Simulation summary

formula; system; theory; remark; result
otherwise hydrogen-terminated silicon (001)-(2×1) with one germanium atom just below the adsorption site; reaction Cl* + H* → HCl(g) (recombinative desorption) at the two atoms of one dimer (Si-Cl and Si-H), 2.36 nm² surface cell; RPBE//r²SCAN+rVV10; not checked against measurements; energy of reaction to the separated products 2.49 eV
CH₃OH* → CH₃* + OH* on Al/Rh-terminated RhAl(110); -; rev-vdW-DF2; not checked against measurements; ΔEr (each adsorbed species calculated separately) -0.62 eV